Simulation summary

* rutile TiO2, epitaxial (101) film, +1% in-plane biaxial strain, P21/c symmetry: LDA (remark: not checked against measurements) strain energy relative to the stress-free cell 7.7 meV per formula unit, mean in-plane stress (positive if tensile) 3.9 GPa
* SrTiO3 in its perovskite form, epitaxial (110) film at -2% misfit strain, orthorhombic Imma: LDA (remark: not checked against measurements) strain energy relative to the stress-free cell 48.6 meV per formula unit, mean in-plane stress (positive if tensile) -7.4 GPa